DFT results

The Si PKA in Si [No. 227] (struck atom bonded to 4 Si, 14.3 eV transferred, single event, 144 atoms per cell, 0 K, initial momentum along [0.77 -1 0.16], 43° off the direction to a bonded atom, Si lying 3.8 Å downrange at a lateral offset of 0.7 Å) was studied in r2SCAN molecular dynamics, where its distance between the recoiling atom and its original site 38.06 fs into the recoil equals 2.67 Å, its distance between the recoiling atom and its original site 57.57 fs into the recoil equals 3.30 Å and its distance between the recoiling atom and its original site 84.37 fs into the recoil equals 3.82 Å.